DFT results

r2SCAN + spin-orbit coupling predicts that holes in orthorhombic Ba4 Se3 Te1 [Pmmm] has a max. power factor/τ (Seebeck magnitude ≥ 100 μV/K, T = 300 K) of 10 ×10¹⁰ W/(m K² s).